DFT results

rhombohedral TlScIn2Br6 (No. 148) was studied in r2SCAN+rVV10, where its volume equals 34.0 A^3/atom.